First-principles data

Formula	Space group	System	Functional	Result	observed
SbSiTe3	R-3	-	r2SCAN+rVV10	crystallographic density Dx 5.46 g cm⁻³; formation energy ΔEcp relative to the most competing phases -22 meV/atom; energy of cohesion 3.16 eV/atom	-
UPtZn	Pnma	no spin	r2SCAN	crystallographic density Dx 15.28 g cm⁻³; energy of cohesion 4.67 eV/atom; density of states at the Fermi level 2.051 per eV per atom	-
TiPo	P63/mmc	no spin	r2SCAN	crystallographic density Dx 9.05 g cm⁻³; energy of cohesion 3.65 eV/atom; density of states at the Fermi level 0.76 per eV per atom	-
AlB2-type ZrB2	P6/mmm, No. 191	spin-restricted	r2SCAN	crystallographic density Dx 6.07 g cm⁻³; energy of cohesion 7.09 eV/atom; density of states at the Fermi level 0.092 per eV per atom	ZrB2 (P6/mmm): density = 6.1 g/cm³ (pore-free); ZrB2 (hexagonal, P6/mmm): cohesive energy = 7.11 eV per atom (atomization energy from thermochemical data at 298 K)
cesium gallium selenide Cs5Ga3Se7	C2/m, No. 12	-	r2SCAN+rVV10	crystallographic density Dx 4.47 g cm⁻³; formation energy ΔEcp relative to the most competing phases 7 meV/atom; energy of cohesion 3.36 eV/atom	-
titanium tin sulfide Ti15SnS32	R-3m, No. 166	-	r2SCANh	crystallographic density Dx 3.23 g cm⁻³; formation energy ΔEcp relative to the most competing phases 30 meV/atom	-
PrB3O6	C2/c	-	r2SCAN	crystallographic density Dx 4.34 g cm⁻³; formation energy ΔEcp relative to the most competing phases -3 meV/atom	-
V5GeSi2	Fmmm, No. 69	-	r2SCAN	crystallographic density Dx 6.09 g cm⁻³; formation energy ΔEcp relative to the most competing phases -1 meV/atom; energy of cohesion 5.14 eV/atom; density of states at the Fermi level 0.54 per eV per atom	-
Rb2Hg3Se4	Ibam	-	r2SCAN+rVV10	crystallographic density Dx 6.64 g cm⁻³; formation energy ΔEcp relative to the most competing phases -44 meV/atom; energy of cohesion 2.35 eV/atom	-
copper gallium tin sulfide CuGaSnS4	P4_122, No. 91	-	r2SCAN+rVV10	crystallographic density Dx 4.73 g cm⁻³; formation energy ΔEcp relative to the most competing phases 34 meV/atom; energy of cohesion 3.87 eV/atom	-
murdochite-type Ni6MnO8	-	-	r2SCAN+U+rVV10	crystallographic density Dx 6.20 g cm⁻³; formation energy ΔEcp relative to the most competing phases 7 meV/atom	-
intermetallic TiNiRh2	P4/mmm, No. 123	spin-restricted	r2SCAN	crystallographic density Dx 9.87 g cm⁻³; energy of cohesion 5.66 eV/atom; density of states at the Fermi level 0.806 per eV per atom	-
Ti3FeAs2	Pmc21	-	r2SCAN	crystallographic density Dx 6.42 g cm⁻³; formation energy ΔEcp relative to the most competing phases 38 meV/atom; energy of cohesion 4.89 eV/atom; density of states at the Fermi level 0.49 per eV per atom	-
intermetallic Ta8W	I4/mmm, No. 139	-	PBEsol	crystallographic density Dx 17.31 g cm⁻³; formation energy ΔEcp relative to the most competing phases 5 meV/atom; density of states at the Fermi level 1.13 per eV per atom	-
intermetallic CoIr	P-6m2, No. 187	-	r2SCAN	crystallographic density Dx 16.17 g cm⁻³; formation energy ΔEcp relative to the most competing phases 11 meV/atom; energy of cohesion 5.91 eV/atom; density of states at the Fermi level 0.72 per eV per atom	-
Cs8CoAu8I16Br7	P1, No. 1	-	r2SCAN+rVV10	crystallographic density Dx 5.70 g cm⁻³; formation energy ΔEcp relative to the most competing phases 75 meV/atom; energy of cohesion 2.71 eV/atom	-
intermetallic Hf2Bi	I4/mmm, No. 139	-	r2SCAN+rVV10	crystallographic density Dx 13.63 g cm⁻³; formation energy ΔEcp relative to the most competing phases 76 meV/atom; energy of cohesion 5.50 eV/atom; density of states at the Fermi level 0.80 per eV per atom	-
sodium rhodium germanide NaRh4Ge6	I-42m, No. 121	-	r2SCAN	crystallographic density Dx 7.60 g cm⁻³; formation energy ΔEcp relative to the most competing phases 25 meV/atom; energy of cohesion 4.62 eV/atom; density of states at the Fermi level 0.19 per eV per atom	-
Cd31TiO16Te16	C2	-	r2SCAN	crystallographic density Dx 6.36 g cm⁻³; formation energy ΔEcp relative to the most competing phases 173 meV/atom; energy of cohesion 2.69 eV/atom; density of states at the Fermi level 0.04 per eV per atom	-
barium niobium oxide BaNb8O14	Pbam, No. 55	-	r2SCAN	crystallographic density Dx 6.39 g cm⁻³; formation energy ΔEcp relative to the most competing phases -26 meV/atom; energy of cohesion 6.83 eV/atom	-
Mn3Ru13	Amm2	-	r2SCAN	crystallographic density Dx 11.32 g cm⁻³; formation energy ΔEcp relative to the most competing phases 100 meV/atom; energy of cohesion 5.67 eV/atom; density of states at the Fermi level 0.90 per eV per atom	-
Hf8BC7	Fm-3m, No. 225	spin-restricted	r2SCAN	crystallographic density Dx 12.49 g cm⁻³; energy of cohesion 7.94 eV/atom; density of states at the Fermi level 0.18 per eV per atom	-
sodium tin vanadium oxide NaSn2VO6	P2_1/c, No. 14	-	r2SCAN+U	crystallographic density Dx 5.21 g cm⁻³; formation energy ΔEcp relative to the most competing phases 141 meV/atom	-
intermetallic MgZr2Cu	P4/mmm, No. 123	-	r2SCAN	crystallographic density Dx 5.60 g cm⁻³; formation energy ΔEcp relative to the most competing phases 100 meV/atom; energy of cohesion 4.24 eV/atom; density of states at the Fermi level 0.48 per eV per atom	-